Calculated properties

When InCuNi₂ (I4/mmm) is calculated with DFT (r2SCAN), the hyperbolic bandwidth is 0.00 eV and the average interband ε₂ between 800 and 2500 nm is 24. When Au₂CaSrBa (C2/m) is calculated with DFT (r2SCAN), the computed energy gap is 0.0 eV. When Hf4SiTe5 (C2/m) is calculated with r2SCAN+rVV10, the ⟨V_Bader⟩(Hf) is 14.9 Å3, the ⟨V_Bader⟩(Si) is 25.3 Å3 and the ⟨V_Bader⟩(Te) is 35.9 Å3. When SrPtZn6 (P4/mmm) is calculated with DFT (r2SCAN), the average net Bader charge per Sr atom is 1.37 e, the average net Bader charge per Pt atom is -1.15 e and the average net Bader charge per Zn atom is -0.04 e.